DFT results

| Crystal | Case | Method | Remark | C_Q (e²qQ/h) of ¹⁷O [MHz] |
|---|---|---|---|---|
| amorphous In-Ga-Zn oxide (In:Ga:Zn = 5:1:3) | O atom (bonded to 2 In and 1 Zn; 2.81 Å from the defect) at interstitial H (charge -1; as H on metal; nearest metals In at 2.0 Å, In at 2.0 Å, Zn at 2.4 Å, Zn at 2.8 Å and In at 3.6 Å) | HSE06 on r²SCAN geometries | such values missed their lab check; a learned potential made the glass; usually not the lowest form at this charge | 6.07 |
| a-InGaZnO$_4$ | O atom (bonded to 1 In and 3 Zn; 3.32 Å from the defect) at interstitial H (charge -1; as a hydroxyl; nearest metals Zn at 2.3 Å, Zn at 2.5 Å, Ga at 2.6 Å, Zn at 2.6 Å and Ga at 2.7 Å) | LAK on r²SCAN geometries | such values missed their lab check; a learned potential made the glass; metals trap two of the electrons, and in HSE06 such forms are almost never as stable as charge +1; the sign means little, as η is near 1 | -2.12 |